Simulation summary

compound; symmetry; system; method; remark; result
La2Au3Ag; Pmm2; on the lattice of La2Au3Cu; vdW-DF-C09; -; density of states within about 0.2 eV of the Fermi level 0.686 states/eV per atom
Zn2CdAl2; I4/mmm; -; HISS; -; density of states within about 0.2 eV of the Fermi level 0.249 states/eV per atom
CaInAlGe2; No. 156; at the lattice parameters of SrInAlGe2; r²SCAN+SOC; -; density of states within about 0.2 eV of the Fermi level 0.067 states/eV per atom
NbV2CN2; Amm2; -; HISS+SOC; -; density of states within about 0.2 eV of the Fermi level 0.356 states/eV per atom
WCu5; No. 65; -; DFT (PBEsol); -; "density of states within about 0.2 eV of the Fermi level 0.683 states/eV per atom; shear modulus (Hill average) 57.29 GPa; Young's modulus (Hill average) 156.4 GPa; Poisson's ratio (Hill average) 0.365; longitudinal speed of sound in a polycrystal 4.859 km/s; transverse speed of sound in a polycrystal 2.241 km/s"
A15 Nb3Rh; -; +1% uniaxial strain parallel to [110]; hybrid DFT (HSE06); -; "density of states within about 0.2 eV of the Fermi level 0.389 states/eV per atom; energy relative to the unstrained cell 1.212 meV/atom; uniaxial stress, positive in tension 2.344 GPa"
TiTaCr4; F-43m; +2% biaxial strain in the (110) plane; r²SCAN+rVV10; -; "density of states within about 0.2 eV of the Fermi level 0.575 states/eV per atom; energy relative to the unstrained cell 12.20 meV/atom; mean in-plane stress, positive in tension 7.104 GPa"
Ni4Zn3Al; No. 139; -; hybrid DFT (HSE06); -; density of states within about 0.2 eV of the Fermi level 0.272 states/eV per atom
BaSrPt2Ga2Sn4; Amm2; -; r²SCAN+rVV10; -; density of states within about 0.2 eV of the Fermi level 0.309 states/eV per atom
NbPd2Cu; No. 123; -; DFT (r2SCAN); -; "density of states within about 0.2 eV of the Fermi level 1.096 states/eV per atom; mean Fermi velocity 2.122 10⁵ m/s; spin polarisation near the Fermi level 56.75 %; largest spin moment on one atom 1.126 μB"
Ta2FeCoNi4; No. 65; -; rMS-RPBEl; -; "density of states within about 0.2 eV of the Fermi level 0.516 states/eV per atom; spin polarisation near the Fermi level -40.29 %; largest spin moment on one atom 1.829 μB"
Zr3Cu4Ga2; P-62m; -; DFT (PBEsol); -; "density of states within about 0.2 eV of the Fermi level 0.598 states/eV per atom; shear modulus (Hill average) 56.02 GPa; Young's modulus (Hill average) 148.3 GPa; elastic constant C11 208.9 GPa; elastic constant C12 73.97 GPa; elastic constant C13 132.7 GPa"
RbCoF6; No. 166; at the lattice parameters of RbIrF6; DFT (LDA); -; "density of states within about 0.2 eV of the Fermi level 0.807 states/eV per atom; spin polarisation near the Fermi level -100 %; largest spin moment on one atom 1.295 μB"
W2IrPt; No. 65; -; SCAN; -; "density of states within about 0.2 eV of the Fermi level 0.497 states/eV per atom; mean Fermi velocity 5.422 10⁵ m/s"
TiTaNb2; No. 225; at the lattice parameters of TiTaMo2; DFT (PBEsol); -; "density of states within about 0.2 eV of the Fermi level 1.629 states/eV per atom; mean Fermi velocity 4.564 10⁵ m/s"
Ru4GeSi; No. 123; -; MS-PBEl; -; density of states within about 0.2 eV of the Fermi level 1.278 states/eV per atom
SrCo2In2; I4/mmm; -; BEEF-vdW; -; "density of states within about 0.2 eV of the Fermi level 0.890 states/eV per atom; shear modulus (Hill average) 30.25 GPa; Young's modulus (Hill average) 78.90 GPa; elastic constant C11 106.0 GPa; elastic constant C12 37.05 GPa; elastic constant C13 53.44 GPa"
Ru5Cu; No. 187; -; WC; -; density of states within about 0.2 eV of the Fermi level 0.853 states/eV per atom
ReIn; No. 191; at the lattice parameters of MnIn; PBEsol+SOC; -; density of states within about 0.2 eV of the Fermi level 0.503 states/eV per atom
Li3AgTe; No. 176; -; optB88-vdW; -; density of states within about 0.2 eV of the Fermi level 0.276 states/eV per atom
RuCoPbO6; P312; at 8 GPa; DFT (PBEsol); -; "density of states within about 0.2 eV of the Fermi level 0.468 states/eV per atom; spin polarisation near the Fermi level 28.63 %; largest spin moment on one atom 0.535 μB"
CaZrGa; No. 129; -; WC; -; density of states within about 0.2 eV of the Fermi level 0.855 states/eV per atom
MnFe7; No. 225; -; DFT (r2SCAN); -; "density of states within about 0.2 eV of the Fermi level 0.739 states/eV per atom; spin polarisation near the Fermi level -62.96 %; largest spin moment on one atom 3.567 μB"
Mn3CdN; No. 221; -; DFT (LDA); not the ground state; "density of states within about 0.2 eV of the Fermi level 0.968 states/eV per atom; spin polarisation near the Fermi level -13.05 %; largest spin moment on one atom 1.222 μB"